DFT results

We ran HISS on complex of one oxygen vacancy and 2 hydrogen atoms near the a-Al₂O₃/a-InGaZn₄O₇ interface (0.4 Å into the amorphous Al2O3 from interface 2) (remark: one site in one model; one charge is only metastable; includes a wider rearrangement of the stack; the same calculation in HSE06 missed its lab check) and found that its E(+2/+1) − E_V, with E_V of amorphous InGaZn₄O₇ is 5.11 eV and its E(+2/0) − E_V, with E_V of amorphous InGaZn₄O₇ is 3.56 eV.
When an O vacancy with added 2 H near the interface of amorphous HfO2 on amorphous InGaZn4O7 (0.6 Å into the amorphous InGaZn4O7 from interface 1) is calculated with hybrid DFT (HSE06) (remark: one site in one model; a metastable level; the glass itself may hold the carrier; this method missed its lab check), the E(+1/0) − E_V, with E_V of amorphous InGaZn₄O₇ is 1.80 eV.